Computed values

Formula, Case, Theory, Remark, Result
reaction Ru(C6H6)(chd)* + O* → Ru(C6H6)* + cyclo[CH(O)CH2CH2CHCHCH]* on Ru(10-11), "chd: 1,3-cyclohexadiene", harmonic transition-state theory on r²SCAN+rVV10//rev-vdW-DF2, "the same calculation in rev-vdW-DF2 missed its lab check on barriers; an adsorbate's ring lies on the surface, and has nearly left its metal; the path may rise further; only an estimate, as no saddle converged", "log10 of the backward rate constant in s⁻¹ (300 °C, per site at unit coverages) -19.1"
reaction Rh(EtCp)(chd)* + H* → Rh(chd)* + EtCpH* on Rh(211), "EtCpH: 1-ethylcyclopentadiene, chd: 1,3-cyclohexadiene", harmonic transition-state theory on r²SCAN+rVV10//rev-vdW-DF2, "the same calculation in rev-vdW-DF2 missed its lab check on barriers; the path may rise further; only an estimate, as no saddle converged; the slab's lower magnetic state isn't used", "log10 of the backward rate constant in s⁻¹ (300 °C, per site at unit coverages) -22.7"
N2O* → N2* + O* on Ir(111) precovered with 7.8 CO/nm², 1.03 nm² surface supercell, harmonic transition-state theory on rev-vdW-DF2, this method missed its lab check on clean surfaces' barriers, "log10 of the backward rate constant in s⁻¹ (300 °C, per site at unit coverages) -5.2; log10 of the reaction probability per collision from the gas (300 °C, if the layer doesn't block it) -2.2"